{"compound": "diamond cubic Si", "space_group": "Fd-3m", "system": "interstitial B, charge 0, spin 1/2, about Cs symmetry, nucleus: Si with 4 Si at 2.34 to 2.35 Å, 3.48 Å from the atom with the most spin, mean of 2 alike", "method": "PBEsol on HSE06 geometries", "remark": "this charge is never the stable one", "Voronoi spin population of the atom [electrons]": 0.030}
{"compound": "monoclinic HfO2", "system": "complex of fluorine in an interstitial position and nitrogen incorporated on the oxygen sublattice, charge -1, spin 1/2, on the O site with 3 Hf at a mean 2.08 Å, about C1 symmetry, nucleus: F with 1 N at 2.15 Å, 3 Hf at 2.20 to 2.57 Å and 3 O at 2.34 to 2.46 Å, part of the defect, 2.15 Å from the atom with the most spin", "method": "r2SCAN on HSE06 geometries", "remark": "this charge is never the stable one", "Voronoi spin population of the atom [electrons]": 0.086}